Computed values

the reaction Al(N(CH3)2)3F* → Al(N(CH3)2)2F* + N(CH3)2* on Al/Rh-terminated RhAl(110)
functional: optB88-vdW//rev-vdW-DF2
remark: the same calculation in rev-vdW-DF2 missed its lab check; DFT didn't follow the whole path
energy barrier for the surface reaction from the adsorbed initial state: 0.44 eV

dissociation of adsorbed CH<sub>3</sub>CCH into adsorbed CH<sub>2</sub>CCH and H on Mo(111)
functional: r²SCAN+rVV10//rev-vdW-DF2
remark: the same calculation in rev-vdW-DF2 missed its lab check
energy barrier for the surface reaction from the adsorbed initial state: 0.49 eV
transition-state energy referenced to the vapour-phase reactant: -3.01 eV

reaction Al(N(CH3)2)2(iPr-amd)* → Al(N(CH3)2)(iPr-amd)* + N(CH3)2* on Al/Ni-terminated NiAl(110), iPr-amd: N,N'-diisopropylacetamidinate
functional: optB88-vdW//rev-vdW-DF2
remark: the same calculation in rev-vdW-DF2 missed its lab check
energy barrier for the surface reaction from the adsorbed initial state: 0.31 eV
transition-state energy referenced to the vapour-phase reactant: -1.85 eV

the reaction Ni(Cp)* → Ni(cyclo[CCHCHCHCH])* + H* on Ni/Si-terminated NiSi(010) (axes b < a < c)
functional: rev-vdW-DF2
remark: this method missed its lab check
energy barrier for the surface reaction from the adsorbed initial state: 1.39 eV

the reaction BBB* → B2* + B* on Si-terminated CoSi2(111)
functional: r²SCAN+rVV10//rev-vdW-DF2
remark: the same calculation in rev-vdW-DF2 missed its lab check; a pose that displaces a surface atom is lower; the saddle has no imaginary mode on a rigid slab; the surface itself rearranges; a lower path, on which other bonds change too, may exist
energy barrier for the surface reaction from the adsorbed initial state: 0.76 eV

CHCO* → CHC* + O* on Ru(0001) with 11.8 × 10¹⁴ O atoms/cm² present beforehand, slab cell with a surface area of 1.02 nm²
functional: RPBE//rev-vdW-DF2
remark: an adsorbed state may be short-lived
energy barrier for the surface reaction from the adsorbed initial state: 2.88 eV

the reaction CH3CH(CH3)OH* → CH3CH(CH2)OH* + H* on Ir(111) precovered with 11.6 F per nm², 1.03 nm² cell
functional: optB88-vdW//rev-vdW-DF2
remark: the same calculation in rev-vdW-DF2 missed its lab check on clean surfaces' barriers
energy barrier for the surface reaction from the adsorbed initial state: 0.60 eV
coverage-induced shift of the transition-state energy from its clean-surface value, both relative to the gas phase: -1.68 eV

the reaction Al(C2H5)Cl2* → AlCl2* + C2H5* on Al-terminated θ-CuAl2(001)
functional: optB88-vdW//rev-vdW-DF2
remark: the same calculation in rev-vdW-DF2 missed its lab check
energy barrier for the surface reaction from the adsorbed initial state: 0.71 eV
transition-state energy referenced to the vapour-phase reactant: -1.06 eV

dissociation of adsorbed CH<sub>2</sub>NCH into adsorbed CH<sub>2</sub>NC and H on Cu(111)
functional: optB88-vdW//rev-vdW-DF2
remark: the same calculation in rev-vdW-DF2 missed its lab check
energy barrier for the surface reaction from the adsorbed initial state: 0.93 eV

dissociation of adsorbed HfCl<sub>3</sub> into adsorbed HfCl<sub>2</sub> and Cl on the Hf/N-terminated HfN(100) surface
functional: RPBE//rev-vdW-DF2
remark: the program warned about an electronic state
energy barrier for the surface reaction from the adsorbed initial state: 0.38 eV

the reaction CHCHC(O)CHCCHC* → CCHCCHCO* + C2H2* on Ni(111)
functional: RPBE//rev-vdW-DF2
energy barrier for the surface reaction from the adsorbed initial state: 0.61 eV

surface decomposition of SiClF* to SiF* + Cl* on the Si termination of tetragonal-phase MoSi<sub>2</sub>(112)
functional: r²SCAN+rVV10//rev-vdW-DF2
remark: the same calculation in rev-vdW-DF2 missed its lab check
energy barrier for the surface reaction from the adsorbed initial state: 0.38 eV

dissociation of adsorbed CH<sub>3</sub>CHCH into adsorbed CH<sub>3</sub>CCH and H on Rh(111)
functional: r²SCAN+rVV10//rev-vdW-DF2
remark: the same calculation in rev-vdW-DF2 missed its lab check; the slab's lower magnetic state isn't used
energy barrier for the surface reaction from the adsorbed initial state: 0.22 eV

elementary step Si<sub>2</sub>H<sub>6</sub>_ad → 2 SiH<sub>3</sub>_ad on Si-terminated NbSi<sub>2</sub>(10-12)
functional: r²SCAN+rVV10//rev-vdW-DF2
remark: the same calculation in rev-vdW-DF2 missed its lab check; it probably has a faster way to split; the saddle is mainly another motion than the bond's breaking
energy barrier for the surface reaction from the adsorbed initial state: 0.22 eV
transition-state energy referenced to the vapour-phase reactant: -0.77 eV

reaction Ti(NH3)(Cp)* → Ti(Cp)* + NH3* on N/Ti-terminated TiN(100)
functional: r²SCAN+rVV10//rev-vdW-DF2
remark: the same calculation in rev-vdW-DF2 missed its lab check; the saddle has no imaginary mode on a rigid slab
energy barrier for the surface reaction from the adsorbed initial state: 0.40 eV

dissociation of adsorbed MoONCl<sub>3</sub> into adsorbed MoOCl<sub>3</sub> and N on Mo/N-terminated β-Mo<sub>2</sub>N(001)
functional: rev-vdW-DF2
remark: this method missed its lab check; the saddle has no imaginary mode on a rigid slab; the program warned about an electronic state
energy barrier for the surface reaction from the adsorbed initial state: 1.63 eV

elementary step AlH(CH<sub>3</sub>)F* + * → Al(CH<sub>3</sub>)F* + H* on Al<sub>3</sub>Ta(110) with Al termination
functional: rev-vdW-DF2
remark: this method missed its lab check; the top lies below the separated reactants or products
energy barrier for the surface reaction from the adsorbed initial state: 0.62 eV
transition-state energy referenced to the vapour-phase reactant: -1.40 eV

reaction (Cp)* → cyclo[CCHCHCHCH]* + H* on N-terminated ε-TaN(10-11)
functional: RPBE//rev-vdW-DF2
energy barrier for the surface reaction from the adsorbed initial state: 0.81 eV

the reaction SiHCl* → SiH* + Cl* on Si-terminated NiSi2(111)
functional: rev-vdW-DF2
remark: this method missed its lab check
energy barrier for the surface reaction from the adsorbed initial state: 0.27 eV

RuH(PF<sub>3</sub>)<sub>4</sub>* → Ru(PF<sub>3</sub>)<sub>4</sub>* + H* on Ru/Si-terminated RuSi(110) with the CsCl structure
functional: r²SCAN+rVV10//rev-vdW-DF2
remark: the same calculation in rev-vdW-DF2 missed its lab check; only an estimate, as no saddle converged
energy barrier for the surface reaction from the adsorbed initial state: 0.39 eV

Ti(CH<sub>3</sub>CH(CH<sub>2</sub>)CH<sub>3</sub>)(CH<sub>3</sub>)Cl<sub>2</sub>* → Ti(CH<sub>3</sub>)Cl<sub>2</sub>* + CH<sub>3</sub>CH(CH<sub>2</sub>)CH<sub>3</sub>* on the Al-terminated γ-TiAl(110) surface
functional: RPBE//rev-vdW-DF2
remark: the saddle has no imaginary mode on a rigid slab; may include the slab's own magnetism
energy barrier for the surface reaction from the adsorbed initial state: 0.53 eV